Crystal, Method, Remark, "Desorption rate constant at 200 °C, log10(k/s⁻¹)", "Desorption rate constant at 300 °C, log10(k/s⁻¹)", "Desorption rate constant at 400 °C, log10(k/s⁻¹)"
PtI2 adsorbed on Si-terminated PtSi(011) (axes b < a < c), detailed balance with unit sticking on r2SCAN+rVV10//rev-vdW-DF2, the same calculation in rev-vdW-DF2 missed its lab check on binding energies, -35.5, -26.4, -20.0